{"compound": "Ir(100) (Fm-3m) deposited on LaN(100) (Fm-3m)", "method": "r2SCAN+rVV10", "remark": "this method failed a lab check: work of separation", "ideal work of separation [J/m2]": 2.59}
{"compound": "R-3m KLaO2(10-14) on P-3m1 La2O3(01-11)", "method": "r2SCAN+rVV10", "ideal work of separation [J/m2]": 0.86, "shortest nearest-neighbor distance across the interface [Å]": 2.37, "interface dipole potential [eV]": -1.13}
{"compound": "TaSi2(0001) (P6422) deposited on BaTiF6(11-20) (R-3m)", "method": "r2SCAN+rVV10", "remark": "this method failed a lab check: work of separation", "ideal work of separation [J/m2]": 0.67}
{"compound": "PtAl(100) (P213) deposited on CaO(100) (Fm-3m)", "method": "r2SCAN+rVV10", "remark": "this method failed a lab check: work of separation", "ideal work of separation [J/m2]": 1.61}
{"compound": "MoP2(010) (Cmc21) deposited on Ti(10-11) (P63/mmc)", "method": "r2SCAN+rVV10", "ideal work of separation [J/m2]": 4.43, "shortest nearest-neighbor distance across the interface [Å]": 2.36, "V_CPD [eV]": 0.91}
{"compound": "La2O3(110) (Ia-3) deposited on InI(001) (Cmcm)", "method": "r2SCAN+rVV10", "ideal work of separation [J/m2]": 0.74, "shortest nearest-neighbor distance across the interface [Å]": 2.14, "interface dipole potential [eV]": -2.12}
{"compound": "Bi2TeO6(010) (Cmce) deposited on Lu2WO6(100) (P2/c)", "method": "r2SCAN+rVV10", "ideal work of separation [J/m2]": 1.57, "shortest nearest-neighbor distance across the interface [Å]": 2.10, "interface dipole potential [eV]": 0.85}
{"compound": "Ga(001) (Cmce) deposited on IrO2(110) (P42/mnm)", "method": "r2SCAN+rVV10", "ideal work of separation [J/m2]": 2.58, "shortest nearest-neighbor distance across the interface [Å]": 2.02, "V_CPD [eV]": -1.83}
{"compound": "BiTi8O7(010) (Cmmm) deposited on FeRh(100) (Pm-3m)", "method": "r2SCAN+rVV10", "ideal work of separation [J/m2]": 3.07, "shortest nearest-neighbor distance across the interface [Å]": 2.24, "V_CPD [eV]": -1.24}
{"compound": "TeO2(110) (P41212) deposited on Ag3PSe4(010) (Pmn21)", "method": "r2SCAN+rVV10", "ideal work of separation [J/m2]": 0.37, "shortest nearest-neighbor distance across the interface [Å]": 2.35, "interface dipole potential [eV]": -0.23}
{"compound": "P63/mmc AuSn(0001) on Pmc21 AlGaN2(100) [wurtzite (11-20)]", "method": "r2SCAN+rVV10", "remark": "this method failed a lab check: work of separation", "ideal work of separation [J/m2]": 1.47}
{"compound": "MgAl2O4(110) (Fd-3m) deposited on AlInP2(112) (P-4m2) [zincblende (110)]", "method": "r2SCAN+rVV10", "ideal work of separation [J/m2]": 1.44, "shortest nearest-neighbor distance across the interface [Å]": 1.80, "interface dipole potential [eV]": -1.14}
{"compound": "NbB(010) (Cmcm) deposited on InGaAs2(112) (P-4m2) [zincblende (110)]", "method": "r2SCAN+rVV10", "remark": "this method failed a lab check: work of separation", "ideal work of separation [J/m2]": 2.93}
{"compound": "C2/c Y2GeO5(10-1) on Fm-3m MgO(100)", "method": "r2SCAN+rVV10", "ideal work of separation [J/m2]": 0.93, "shortest nearest-neighbor distance across the interface [Å]": 2.07, "interface dipole potential [eV]": 0.56}
{"compound": "Ti3InN(100) (Pm-3m) deposited on TiH2(101) (I4/mmm)", "method": "r2SCAN+rVV10", "ideal work of separation [J/m2]": 2.64, "shortest nearest-neighbor distance across the interface [Å]": 1.85, "V_CPD [eV]": -0.57}
{"compound": "Fe(110) (Im-3m) deposited on SiC(110) (F-43m)", "method": "r2SCAN+rVV10", "remark": "this method failed a lab check: work of separation", "ideal work of separation [J/m2]": 3.80}